vdW-DF2 run on TaIrRhZn (Imm2) finished: mean atomic volume = 16.2 A^3/atom
PBEsol run on La2YCu3O6 (C2/m) finished: heat of formation = -2.34 eV atom⁻¹
r2SCAN run on CdInSbS (R3m) finished: unit-cell edge length a = 4.442 angstrom, c-axis lattice parameter = 21.39 angstrom, ρ_calc = 5.193 g cm⁻³, average nearest-neighbor distance = 2.628 angstrom, mean bond length at the Cd site for 4-fold coordination = 2.709 angstrom
PBEsol run on TiNi2 (Fd-3m) finished: mean atomic volume = 12.1 A^3/atom
HSE06 run on TaIr7 (Fm-3m) finished: calculated electronic band gap = 0.00 eV
Stillinger-Weber (force field) run on Cd2Hg2Se3Te (P3m1) finished: mean atomic volume = 29.4 A^3/atom
PBEsol run on LaAuPd2 (R3m), with the lattice vectors of LaAuCu2 (remark: without LO-TO splitting) finished: highest optical phonon frequency at Γ = 248 1/cm
PET-OMat-S (machine-learned potential) run on BeMg3SeTe2S (Cm) finished: maximum phonon frequency at Γ (simulation cell) = 430.4 1/cm